Formula & Space group & Method & ⟨μ$_{spin}$(Co)⟩ including induced moments [μ_B] \\
\hline
NiCoPd$_2$Te$_6$ & R3, no. 146 & r2SCAN meta-GGA & 1.59 \\